[MEAM (force field)] V5Co8 (space group R-3m): lowest q = 0 optical phonon frequency ν_opt (minus sign if imaginary) = 107.0 cm-1
[PBEsol] ordered In0.4Ga0.6P0.8As0.2 (space group No. 8): lowest q = 0 optical phonon frequency ν_opt (minus sign if imaginary) = 52.86 cm-1
[PBEsol] Cs2NbBr2I4 (space group No. 12): lowest q = 0 optical phonon frequency ν_opt (minus sign if imaginary) = 21.65 cm-1
[PBEsol] La3Ti2N6 (space group I4/mmm): lowest q = 0 optical phonon frequency ν_opt (minus sign if imaginary) = 86.57 cm-1
[PET-OMat-S (machine-learned potential)] Mg2ScPd (space group No. 216): lowest q = 0 optical phonon frequency ν_opt (minus sign if imaginary) = 94.03 cm-1
[PBEsol] Ba2SrAu6 (space group No. 191): lowest q = 0 optical phonon frequency ν_opt (minus sign if imaginary) = 27.88 cm-1
[r2SCAN] La2Mn2CGe2 (space group No. 12): lowest q = 0 optical phonon frequency ν_opt (minus sign if imaginary) = 99.25 cm-1
[PBEsol] Hf2WSi2 (space group No. 127): lowest q = 0 optical phonon frequency ν_opt (minus sign if imaginary) = 72.80 cm-1
[SevenNet-0 (machine-learned potential)] Hf2CuGe2 (space group No. 12): lowest q = 0 optical phonon frequency ν_opt (minus sign if imaginary) = 48.75 cm-1
[PET-MAD-S 1.6 (machine-learned potential)] ordered Mg0.4Zn0.6Se (space group No. 119): lowest q = 0 optical phonon frequency ν_opt (minus sign if imaginary) = 46.00 cm-1
[PBEsol] Co4Pd (space group No. 164): lowest q = 0 optical phonon frequency ν_opt (minus sign if imaginary) = 46.90 cm-1
[SevenNet-0 (machine-learned potential)] Ba2SrMg (space group No. 123): lowest q = 0 optical phonon frequency ν_opt (minus sign if imaginary) = 30.90 cm-1
[PBEsol] ordered Mg0.5Zn0.5Sc (space group No. 225): lowest q = 0 optical phonon frequency ν_opt (minus sign if imaginary) = 129.3 cm-1
[PBEsol] ZrNiCuAl (space group No. 216): lowest q = 0 optical phonon frequency ν_opt (minus sign if imaginary) = 121.2 cm-1
[PBEsol] Sr2NiCuP2 (space group P-6m2): lowest q = 0 optical phonon frequency ν_opt (minus sign if imaginary) = 95.38 cm-1
[PET-OMat-S (machine-learned potential)] Y6FeSn2 (space group No. 189): lowest q = 0 optical phonon frequency ν_opt (minus sign if imaginary) = 76.37 cm-1
[PBEsol] ordered Hf0.5Zr0.5Ge (space group No. 26): lowest q = 0 optical phonon frequency ν_opt (minus sign if imaginary) = 93.00 cm-1
[PBEsol] NbRu2Fe (space group No. 123): lowest q = 0 optical phonon frequency ν_opt (minus sign if imaginary) = 130.3 cm-1
[PBEsol] Zr2ZnIn (space group No. 139): lowest q = 0 optical phonon frequency ν_opt (minus sign if imaginary) = 132.2 cm-1
[PBEsol] Cd3Hg2SeTe4 (space group Imm2): lowest q = 0 optical phonon frequency ν_opt (minus sign if imaginary) = 21.39 cm-1
[SevenNet-l3i5 (machine-learned potential)] Au8Zn2Sn (space group No. 12): lowest q = 0 optical phonon frequency ν_opt (minus sign if imaginary) = 26.36 cm-1
[PBEsol] Rb2MgFeH6 (space group No. 164): lowest q = 0 optical phonon frequency ν_opt (minus sign if imaginary) = 60.11 cm-1
[SevenNet-0 (machine-learned potential)] Mn2FeAl3 (space group No. 123): lowest q = 0 optical phonon frequency ν_opt (minus sign if imaginary) = 127.5 cm-1
[PBEsol] NbRhPt3 (space group No. 63): lowest q = 0 optical phonon frequency ν_opt (minus sign if imaginary) = 74.88 cm-1